r2SCAN meta-GGA gives rock salt CdS in Fm-3m (+4.5% biaxial strain in the (001) plane, other dimensions held) a strain-induced change in total energy of 39.34 meV atom⁻¹ and a direction-averaged in-plane stress σip (positive for tension) of 6.376 GPa. MACE-MPA-0 (machine-learned potential) predicts that C54 TiSi2 in Fddd (-1.5% uniaxial strain along [001], other dimensions held) has a strain-induced change in total energy of 3.786 meV atom⁻¹ and a σ_uniaxial (tensile > 0) of -5.885 GPa. PET-OMat-S+D3(BJ) (machine-learned potential) predicts that Se in P3_121 (+3% biaxial strain in the (0001) plane) has a strain-induced change in total energy of 4.108 meV atom⁻¹ and a direction-averaged in-plane stress σip (positive for tension) of 0.844 GPa. GFN1-xTB (tight binding) gives As2Ga4InP3 in R3m (+3% uniaxial strain along [0001]) a strain-induced change in total energy of 7.014 meV atom⁻¹ and a σ_uniaxial (tensile > 0) of 3.203 GPa. DFT (PBEsol) predicts that rock salt CsF (+4.5% biaxial strain in the (001) plane, other dimensions held) has a strain-induced change in total energy of 15.73 meV atom⁻¹ and a direction-averaged in-plane stress σip (positive for tension) of 2.042 GPa. CHGNet 0.3.0 (machine-learned potential) predicts that the iron boride FeB2 in P6/mmm (+1.2% uniaxial strain along [0001]) has a strain-induced change in total energy of 0.577 meV atom⁻¹ and a σ_uniaxial (tensile > 0) of 1.044 GPa. PET-OMAD-S+D3(BJ) (machine-learned potential) gives the cesium rubidium tin iodide CsRbSnI6 in F-43m (+2.25% uniaxial strain along [111]) a strain-induced change in total energy of 1.773 meV atom⁻¹ and a σ_uniaxial (tensile > 0) of 0.641 GPa. rev-vdW-DF2 predicts that Ge2SSe in Pmc2_1 (+1.2% biaxial strain in the (001) plane) has a strain-induced change in total energy of 1.820 meV atom⁻¹ and a direction-averaged in-plane stress σip (positive for tension) of 1.115 GPa. DFT (PBEsol) gives the cadmium zinc sulfide CdZn3S4 in Pm (-2.4% biaxial strain in the (100) plane) a strain-induced change in total energy of 10.82 meV atom⁻¹ and a direction-averaged in-plane stress σip (positive for tension) of -3.418 GPa. PET-OMAD-S (machine-learned potential) gives Ba2BiO6Sb in P4/mmm (+2.4% shear strain between [001] and [110]) a strain-induced change in total energy of 1.311 meV atom⁻¹ and a shear stress component of 1.118 GPa. rev-vdW-DF2 gives the tungsten molybdenum telluride WMoTe4 in P-6m2 (+1.5% biaxial strain in the (0001) plane) (remark: doubtful) a strain-induced change in total energy of 5.141 meV atom⁻¹. rigid-ion Morse (force field) gives rutile O2Sn (+1.5% uniaxial strain along [100], other dimensions held) a strain-induced change in total energy of 2.525 meV atom⁻¹ and a σ_uniaxial (tensile > 0) of 4.431 GPa. DFT (PBEsol) predicts that the tin lead germanide SnPbGe2 in P-4m2 (-1.5% biaxial strain in the (110) plane, other dimensions held) has a strain-induced change in total energy of 4.933 meV atom⁻¹ and a direction-averaged in-plane stress σip (positive for tension) of -1.727 GPa. SevenNet-l3i5 (machine-learned potential) gives the tungsten carbide WC in Cmcm (-1.2% uniaxial strain along [100]) a strain-induced change in total energy of 1.818 meV atom⁻¹ and a σ_uniaxial (tensile > 0) of -4.522 GPa. PET-OMat-S (machine-learned potential) predicts that a two-dimensional structure of Mo2Nb2S5Se3 (+3% biaxial strain in its plane) has a strain-induced change in total energy of 19.73 meV atom⁻¹ and a mean in-plane 2D stress (positive = tensile) of 3.236 N/m. PET-OMat-S (machine-learned potential) gives the magnesium cadmium zinc selenide MgCd2ZnSe4 in I-4 (+1.2% biaxial strain in the (001) plane) a strain-induced change in total energy of 1.261 meV atom⁻¹ and a direction-averaged in-plane stress σip (positive for tension) of 0.605 GPa. DFT (PBE) predicts that the hafnium niobium oxide Hf3NbO8 in Pmm2 (-2.25% uniaxial strain along [001], other dimensions held) has a strain-induced change in total energy of 5.260 meV atom⁻¹ and a σ_uniaxial (tensile > 0) of -6.560 GPa. DFT-LDA gives the zinc mercury telluride ZnHgTe2 in P-4m2 (+1% biaxial strain in the (001) plane) a strain-induced change in total energy of 0.942 meV atom⁻¹ and a direction-averaged in-plane stress σip (positive for tension) of 0.492 GPa. MACE-MPA-0 (machine-learned potential) gives GeO8SiSn2 in P2/m (-3% biaxial strain in the (001) plane) a strain-induced change in total energy of 19.21 meV atom⁻¹ and a direction-averaged in-plane stress σip (positive for tension) of -9.628 GPa. PET-OMAD-S (machine-learned potential) gives Ti5CoSb2 in I4/mcm (+1.5% biaxial strain in the (100) plane) a strain-induced change in total energy of 4.883 meV atom⁻¹ and a direction-averaged in-plane stress σip (positive for tension) of 3.002 GPa. DFT (PBE) gives the tin germanide Sn3Ge5 in P3m1 (-1% biaxial strain in the (0001) plane) a strain-induced change in total energy of 2.072 meV atom⁻¹ and a direction-averaged in-plane stress σip (positive for tension) of -1.196 GPa. DFT-LDA predicts that HfS2Se2Sn in P3m1 (-3.6% biaxial strain in the (0001) plane, other dimensions held) has a strain-induced change in total energy of 32.35 meV atom⁻¹ and a direction-averaged in-plane stress σip (positive for tension) of -6.526 GPa. MEAM (force field) predicts that the Fe-Al compound FeAl in Pm-3m (+2.4% biaxial strain in the (001) plane) has a strain-induced change in total energy of 4.938 meV atom⁻¹ and a direction-averaged in-plane stress σip (positive for tension) of 2.718 GPa. DFT (PBEsol) predicts that ScInAl2O6 in R3 (+1% biaxial strain in the (11-20) plane) has a strain-induced change in total energy of 1.942 meV atom⁻¹ and a direction-averaged in-plane stress σip (positive for tension) of 3.085 GPa. PET-OMAD-S (machine-learned potential) gives Al2AsGa2P3 in Cm (+1.5% uniaxial strain along [001], other dimensions held) a strain-induced change in total energy of 1.942 meV atom⁻¹ and a σ_uniaxial (tensile > 0) of 1.992 GPa. PET-MAD-S 1.6+D3(BJ) (machine-learned potential) predicts that Hf2S3Se3Zr in P3m1 (+1.5% biaxial strain in the (0001) plane) has a strain-induced change in total energy of 4.652 meV atom⁻¹ and a direction-averaged in-plane stress σip (positive for tension) of 2.041 GPa. DFT (PBE) predicts that the gallium aluminum arsenide GaAl2As3 in P3m1 (-1.2% biaxial strain in the (0001) plane) has a strain-induced change in total energy of 3.286 meV atom⁻¹ and a direction-averaged in-plane stress σip (positive for tension) of -1.889 GPa. rigid-ion Morse (force field) gives LiNbO3-type O3SnZn in R3c (+1% uniaxial strain along [11-20]) a strain-induced change in total energy of 0.844 meV atom⁻¹ and a σ_uniaxial (tensile > 0) of 2.488 GPa. PET-OMAD-S (machine-learned potential) gives the titanium hafnium silicide TiHfSi in P6_3/mmc (+2.4% biaxial strain in the (0001) plane) a strain-induced change in total energy of 17.00 meV atom⁻¹ and a direction-averaged in-plane stress σip (positive for tension) of 6.698 GPa. MACE-MPA-0 (machine-learned potential) gives the Mg-Ce-Cu compound Mg2CeCu9 in P6_3/mmc (-3% biaxial strain in the (11-20) plane) a strain-induced change in total energy of 13.93 meV atom⁻¹ and a direction-averaged in-plane stress σip (positive for tension) of -5.120 GPa. DFT (PBE) gives rock salt LaP (+3% biaxial strain in the (001) plane) a strain-induced change in total energy of 24.91 meV atom⁻¹ and a direction-averaged in-plane stress σip (positive for tension) of 4.463 GPa. DFT (PBEsol) gives cubic perovskite NbO3Sr in Pm-3m (-2.4% biaxial strain in the (001) plane) (remark: doubtful) a strain-induced change in total energy of 19.95 meV atom⁻¹.